Calculated properties

r2SCAN run on Mg3FeRu3Sb2TeO20 (#35) (remark: the magnetic order is undecided) finished: net spin moment = 0.11 μB/atom
r²SCAN+rVV10 run on PtRh2Se5 (#12) finished: net spin moment = 0.00 μB/atom